Task: estimate the PBEsol on HSE06 geometries result for the silicon-vacancy pair (Si$_\text{Al}$–V$_\text{Al}$) in α-alumina [R$\bar{3}$c] (charge -1, spin 1/2, about C1 symmetry, nucleus: Al with 6 O at 1.86 to 1.94 Å, 1.89 Å from the atom with the most spin) (remark: the isotropic part lacks core polarization).
Answer: isotropic ²⁷Al hyperfine coupling a -15.3 MHz and axial ²⁷Al hyperfine coupling b (A∥ = a + 2b) 0.74 MHz

Task: estimate the PBEsol on HSE06 geometries result for silicon at the nitrogen position (Si$_\text{N}$) in aluminum nitride (AlN) (charge +1, spin 1, about Cs symmetry, nucleus: Al with 4 N at 1.86 to 1.93 Å, 4.7 Å from the atom with the most spin, mean of 2 alike) (remark: the isotropic part lacks core polarization).
Answer: isotropic ²⁷Al hyperfine coupling a 6.67 MHz and axial ²⁷Al hyperfine coupling b (A∥ = a + 2b) 1.07 MHz